DFT results

formula	symmetry	functional	remark	E_form [eV atom⁻¹]
rhombohedral RuPt₂Al₄	R3̄m, #166	HSE	doubtful: it includes the strain energy of another functional's geometry	-1.12
tetragonal LaRhPdIn₂	P4/nmm, #129	r²SCAN	-	-0.71